{"compound": "1T-CrS2", "method": "DFT (LDA)", "remark": "doubtful: it includes the strain energy of another functional's geometry", "energy of formation [eV/atom]": -0.64}
{"compound": "BaZnBi2", "space_group": "I4/mmm, no. 139", "method": "DFT (r2SCAN)", "energy of formation [eV/atom]": -0.61}
{"compound": "Ag2CdSnTeS2Se", "space_group": "Cm, no. 8", "method": "hybrid DFT (HSE06)", "energy of formation [eV/atom]": -0.39}
{"compound": "Hf5Cd3", "space_group": "P4/mmm", "method": "N12", "energy of formation [eV/atom]": -0.06}
{"compound": "SnCdSe2", "space_group": "P3m1", "method": "mBEEF", "remark": "doubtful: it includes the strain energy of another functional's geometry", "energy of formation [eV/atom]": -0.33}
{"compound": "CuInGeS4", "space_group": "I-4, no. 82", "method": "DFT-PBEsol", "energy of formation [eV/atom]": -0.45}
{"compound": "Au2Sn2Te3", "space_group": "Cmce, no. 64", "method": "BEEF-vdW", "remark": "doubtful: it includes the strain energy of another functional's geometry", "energy of formation [eV/atom]": -0.10}
{"compound": "Sc4SiGeSe2", "space_group": "P2/m, no. 10", "method": "DFT-PBEsol", "energy of formation [eV/atom]": -1.26}
{"compound": "Cs2BaGe2Te4", "space_group": "C2/m, no. 12", "method": "DFT-PBEsol", "energy of formation [eV/atom]": -0.79}
{"compound": "LaZrNbO6", "space_group": "P-31c, no. 163", "method": "SevenNet-l3i5 (machine-learned potential)", "energy of formation [eV/atom]": -3.13}
{"compound": "La4Pd3Rh", "space_group": "P-1, no. 2", "system": "ordering with P1 symmetry, 50% of pairs unlike", "method": "r2SCAN+SOC", "remark": "doubtful: it includes the strain energy of another functional's geometry", "energy of formation [eV/atom]": -0.85}
{"compound": "TaPt2Ni", "space_group": "I-4m2", "method": "SCAN", "remark": "doubtful: it includes the strain energy of another functional's geometry", "energy of formation [eV/atom]": -0.72}
{"compound": "Li2BaSiO4", "space_group": "I-42m, no. 121", "method": "DFT (r2SCAN)", "energy of formation [eV/atom]": -2.87}
{"compound": "Ti2MnRh2AuGa2", "space_group": "P-4m2, no. 115", "method": "AM05", "remark": "doubtful: it includes the strain energy of another functional's geometry", "energy of formation [eV/atom]": -0.61}
{"compound": "AuAg4In", "space_group": "Cmmm, no. 65", "method": "DFT-PBEsol", "energy of formation [eV/atom]": -0.09}
{"compound": "TaMoS2Se2", "space_group": "R3m, no. 160", "method": "HSE06+D3(BJ)", "remark": "doubtful: it includes the strain energy of another functional's geometry", "energy of formation [eV/atom]": -0.96}